First-principles data

* α-AgSbS2 in C2/c: r2SCAN electronic permittivity by r2SCAN 9.25
* Ca3(BO3)2(211) in Pnnm: r2SCAN surface energy 0.99 J/m²
* MgAs2Te2Se2 in R-3m, temperature: 300, bands: hse06, carriers: electrons, doping: 19: strained cells' stresses (r2SCAN+rVV10) longitudinal modulus, as AMSET was given it 68 GPa
* paramontroseite VO2: r2SCAN+U density 4.27 g/cm³, energy above competing phases 55 meV/atom [measured: density 4 g/cm³ (paramontroseite, orthorhombic)]
* Mg2W3O8 in P6_3mc, temperature: 300: r2SCAN lattice thermal conductivity along c at 300 K by the Boltzmann equation in r2SCAN 11.32 W/(m K)
* Ga3AsSe3 in R3m: r2SCAN+rVV10 volume 23.6 Å³ per atom
* BiZnAlS4 in P4/nnc: HSE06 calculated least direct gap 1.88 eV
* Lu3Au3Sb4 in I-43d: r2SCAN mean linear thermal expansion at 300 K in the full quasi-harmonic approximation by r2SCAN 15.5 10⁻⁶/K, share of the positive part of the expansion at 300 K that modes with a negative Grüneisen parameter cancel, by r2SCAN 0.00 %
* Ba4HgSi in P2_1/m: r2SCAN net magnetic moment 0.00 μB per atom
* KHf2Zr4As3Te6 in Amm2: r2SCAN plasma frequency along a 0.32 eV, plasma frequency along b 2.76 eV, plasma frequency along c 2.73 eV, ratio of the middle to the lowest plasma frequency 8.4
* Y2Zr2N3 in C2/m: r2SCAN phonon-limited resistivity at 300 K along the best direction 42.26 μΩ cm
* Ba2SiSb4 in Cm: HSE06 calculated band gap 0.00 eV
* Mg2AlF7 in C2/m, temperature: 300, grain: 20: r2SCAN lattice thermal conductivity along c at 300 K by the Boltzmann equation in r2SCAN 7.11 W/(m K)
* BiAuTe in C2/c: r2SCAN+rVV10 volume 28.5 Å³ per atom
* CaIn2N2 in R-3m: r2SCAN density 6.07 g/cm³, cohesive energy 3.86 eV/atom
* CaMg2N2 in P-3m1, temperature: 300: r2SCAN lattice thermal conductivity in its best direction at 300 K by the Boltzmann equation in r2SCAN 16.74 W/(m K), mean lattice thermal conductivity with one isotope of each element at 300 K by the Boltzmann equation in r2SCAN 16.04 W/(m K), share of the heat-carrying phonons' scattering that is by four-phonon collisions at 300 K by the Boltzmann equation in r2SCAN 6.3 %, free path beyond which half of the heat is carried at 300 K by the Boltzmann equation in r2SCAN 27.0 nm, lattice thermal conductivity along a at 300 K by the Boltzmann equation in r2SCAN 16.74 W/(m K), lattice thermal conductivity along b at 300 K by the Boltzmann equation in r2SCAN 16.74 W/(m K)
* Nb2B2C in R-3m: linear response in PBEsol electron-phonon coupling λ 0.73
* Ta2MoSi6 in C222, gap: HSE06, wavelength: 365, period: 100, width: 30, height: 150: an index that was given by hand (remark: a lower bound, with an index that was given by hand) wire-grid extinction ratio at 365 nm 67.6 dB
* TlLaHg6Ti8O24 in Pm-3: r2SCAN+rVV10 formation energy -2.41 eV per atom
* W3Tc(331) in Fm-3m: r2SCAN surface energy 3.44 J/m²
* SrPt2AuO6 in Cmmm: r2SCAN volume 12.8 Å³ per atom
* Zn4CoFe2GaSn4N12 in C2: r2SCAN formation energy -0.06 eV per atom
* Sc2ZrRu3 in P4/mmm: r2SCAN density 8.04 g/cm³, energy above competing phases 6 meV/atom, states at Fermi level 0.48 per eV per atom
* K2AsP in P2_12_12_1, temperature: 300: Boltzmann equation in r2SCAN mean lattice thermal conductivity at 300 K by the Boltzmann equation in r2SCAN 0.95 W/(m K), lattice thermal conductivity in its worst direction at 300 K by the Boltzmann equation in r2SCAN 0.75 W/(m K), ratio of the best direction's lattice thermal conductivity to the worst's at 300 K by the Boltzmann equation in r2SCAN 1.76, mean width of the phonons, as a share of their frequency, at 300 K by the Boltzmann equation in r2SCAN 3.15 %, share of the lattice thermal conductivity that is tunnelling between modes at 300 K by the Boltzmann equation in r2SCAN 15.06 %